Computed values

Within r2SCAN+SOC, a (0 1 0)-oriented surface of SrAg2InGa [Imm2, #44] (4.5 Å film) is found to have a DOS within ~0.2 eV of E_F of 0.539 states/eV per atom. Within HSE, a (11-20)-oriented surface of Zr3Ta2AlC2 [P3m1, #156] (7.9 Å film) is found to have a DOS within ~0.2 eV of E_F of 0.462 states/eV per atom. Within GGA-PBEsol, the (11-20) surface of TaNbCN [P3m1] (7.4 Å film) is found to have a DOS within ~0.2 eV of E_F of 0.663 states/eV per atom. A (1 0 0)-oriented surface of LaPtAlSi2 [I4mm, #107] (6.5 Å film) was studied in r²SCAN, where its DOS within ~0.2 eV of E_F equals 0.426 states/eV per atom. Within HSE, a (101) film of W2Mo (about 12 Å thick ({310} on the underlying cubic axes)) is found to have a DOS within ~0.2 eV of E_F of 0.562 states/eV per atom. The (100) surface of NbSn2 [I4/mmm] (9.1 Å film) was studied in HSE, where its DOS within ~0.2 eV of E_F equals 0.589 states/eV per atom. A (1 0 0)-oriented surface of Fe2ZnAl [I-4m2, #119] (5.4 Å film) was studied in vdW-DF2, where its DOS within ~0.2 eV of E_F equals 0.725 states/eV per atom and its largest single-site spin moment (m_max) equals 2.553 μB. Within MS0, a (11-20)-oriented surface of BaInTeO6 [P312, #149] (5.5 Å film) is found to have a DOS within ~0.2 eV of E_F of 1.193 states/eV per atom. Within HSE, ScZr2Au6 [C2/m, #12] is found to have a DOS within ~0.2 eV of E_F of 0.297 states/eV per atom. Within HSE06+D3(BJ), a sheet of NbMo2SSe5 [Cm] (1 layer) is found to have a DOS within ~0.2 eV of E_F of 0.263 states/eV per atom. A (1 0 1)-oriented surface of Pt4Ag [I4/m, #87] (9.9 Å film) was studied in r2SCAN+rVV10, where its DOS within ~0.2 eV of E_F equals 1.348 states/eV per atom. Within OFR2, a (1 0 0)-oriented surface of V5Al2 [C2/m, #12] (13.7 Å film) is found to have a DOS within ~0.2 eV of E_F of 1.020 states/eV per atom. Within r2SCAN+D3(BJ)-ATM, SrRhAuGa2 [P4/nmm] is found to have a DOS within ~0.2 eV of E_F of 0.423 states/eV per atom. An isolated sheet of Bi2Te3-type In2Te3 [R-3m, #166] (1 layer) was studied in r²SCAN, where its DOS within ~0.2 eV of E_F equals 0.326 states/eV per atom. Within GGA-PBEsol, CaAu2In [P63/mmc] is found to have a DOS within ~0.2 eV of E_F of 0.385 states/eV per atom, a shear modulus (VRH average) of 31.83 GPa, a Hill-averaged Young's modulus of 84.51 GPa, an elastic constant C11 of 129.7 GPa, an elastic constant C12 of 77.13 GPa and an elastic constant C13 of 49.02 GPa. Within vdW-DF-C09, CaZr4Zn5 [P4/mmm, #123] is found to have a DOS within ~0.2 eV of E_F of 0.485 states/eV per atom.